| compound | space group | case | theory | remark | result | expt. |
|---|---|---|---|---|---|---|
| tetragonal LiCl(101) slab | #136 | 10.1 Å thin film | r2SCAN | - | theoretical E_g^dir 6.388 eV | bulk LiCl (Fm-3m): band gap = 9.5 eV (approximate, exciton absorption not clearly separated, optical absorption) |
| Chevrel phase Mo6CeSe8 | - | neutral molybdenum on the selenium site (Mo_Se) (3-fold site), 30-atom supercell, referenced to the pure elements | SevenNet-l3i5 (machine-learned potential) | - | formation energy E_f 4.06 eV | - |
| ScCu2Si | Cmcm | (001) surface, 9.5 Å film | r2SCAN | - | E_surf 1.81 J/m2 | - |
| trigonal CdCaCs2I6(10-10) slab | #164 | 14.3 Å thin film | LDA | doubtful: it includes the strain energy of another functional's geometry | E_surf 0.11 J/m2 | - |
| orthorhombic ordered RuCl2.5I0.5 | #38 | platinum-on-ruthenium substitution (Pt_Ru), site fraction 1/8 | r2SCAN | doubtful: it includes the strain energy of another functional's geometry | substitution energy E_sub 0.71 eV | - |
| cubic Sn2Pd3S2 | #199 | bismuth-on-tin substitution (Bi_Sn), site fraction 1/8 | PBEsol | - | DOS within ~0.4 eV of E_F 0.346 states/eV per atom | - |
| orthorhombic Sn3Pd2Ni6Sb | #25 | - | vdW-DF2 | - | DOS within ~0.4 eV of E_F 0.764 states/eV per atom | - |
| alpha-CuI2O6 | - | fluorine-on-oxygen substitution (F_O) (site 3 of 6), site fraction 1/24 | SevenNet-l3i5 (machine-learned potential) | - | substitution energy E_sub -1.29 eV | - |
| cubic AlZnCoRh(110) slab | #216 | 6.2 Å thin film | HSE12s | - | maximum site-projected spin moment 1.946 μB | - |
| orthorhombic Sn2Ca5Sb | #69 | lead-on-tin substitution (Pb_Sn), site fraction 1/8 | r2SCAN | - | unit cell dimension a 11.54 Å; b lattice parameter 11.53 Å; lattice parameter c 15.08 Å; average distance from the impurity site to the 9 nearest atoms 3.224 Å; relative change in volume per atom 0.248 % | - |
| monoclinic Ni8YCa3 | #8 | neutral calcium on the nickel site (Ca_Ni) (site 2 of 4), 36-atom supercell, referenced to the pure elements | PBEsol | - | formation energy E_f 2.29 eV | - |
| Sr2PtPd3 | R-3m | - | PBEsol | - | DOS within ~0.4 eV of E_F 0.489 states/eV per atom | - |
| YS2 | C2/m | (010) surface, 6.4 Å film | r2SCAN | - | electron affinity (EA) 2.93 eV | - |
| monoclinic SnCdO3(010) slab | #11 | 6.5 Å thin film | PBEsol | - | ionisation energy 6.36 eV | - |
| tetragonal Zr2HfCN2(110) slab | #139 | 4.6 Å thin film | r2SCAN | - | avg. NN distance r_NN 2.203 Å; film thickness (nucleus to nucleus) 2.364 Å; minimum distance between any two atoms 2.183 Å | - |
| YbBr2 | Pnnm | (110) surface, 9.3 Å film | r2SCAN+D4 | doubtful: it includes the strain energy of another functional's geometry | E_surf 0.30 J/m2 | - |
| trigonal Ga3InPAs3 | #156 | sulfur-on-phosphorus substitution (S_P), site fraction 1/4 | LDA | doubtful: it includes the strain energy of another functional's geometry | substitution energy E_sub 0.03 eV | - |
| trigonal Zn2Ag2SrBa | #164 | - | PET-OMAD-S (machine-learned potential) | - | enthalpy of formation -0.23 eV/atom | - |
| Ta4W3Mo4 | C2/m | neutral W vacancy (next to 4 Mo, 2 Ta and 2 W), 44-atom cell, from the pure elements | PBEsol | - | formation energy E_f 4.19 eV | - |
| HgBiAs | P3m1 | (11-20) surface, 10.2 Å film | HSE06 | - | theoretical E_g^dir 0.764 eV | - |
| HfZrTiNi4As3P | Pm | - | PBEsol | - | enthalpy of formation -0.87 eV/atom | - |
| orthorhombic ordered Cd0.6Hg0.4Se | #44 | - | PBEsol | - | cell volume per atom 28.6 Å3/atom | - |
| AlB2-type ZrB2 | P6/mmm | - | PBEsol+SOC | - | DOS within ~0.4 eV of E_F 0.104 states/eV per atom | - |
| Ga4AlP4Sb | Cm | (010) surface, 7.9 Å film | SOGGA | - | electron affinity (EA) 4.14 eV | - |
| Au3Rh2Y3 | - | (10-10)-oriented film, thickness: approx. 12 Å, indexing: ordered cell | LDA | - | DOS within ~0.2 eV of E_F 0.445 states/eV per atom | - |
| Cu4GaGe | Imma | - | PET-MAD-S 1.6 (machine-learned potential) | - | enthalpy of formation 0.00 eV/atom | - |
| rhombohedral Sn2VSe6 | #148 | - | PBEsol+DMFT | not the ground state | highest long-lived on-site d-electron moment in the paramagnetic (PM) phase 0.652 μB; largest instantaneous d-shell moment m_inst 1.941 μB; quasiparticle mass enhancement 1.339 | - |
| tetragonal Mo2CaSrO8 | #82 | - | PBEsol | - | bulk modulus 77 GPa | - |
| TaCo4Al3 | I4/mmm | Zn substituting for Al (site 2 of 2), 1 in 12 | r2SCAN+rVV10 | doubtful | substitution energy E_sub 1.33 eV | - |
| NiCu2Al3 | P4/mmm | Li substituting for Cu, 1 in 8 | r2SCAN | - | DOS within ~0.4 eV of E_F 0.212 states/eV per atom | - |
| cubic BiNiSe | #198 | neutral bismuth on the nickel site (Bi_Ni), 24-atom supercell, referenced to the pure elements | r2SCAN | - | formation energy E_f 2.24 eV | - |
| orthorhombic Al2SnO4 | #40 | neutral vacant tin site (Va_Sn), 42-atom supercell, referenced to the pure elements | r2SCAN+rVV10 | - | formation energy E_f 4.55 eV | - |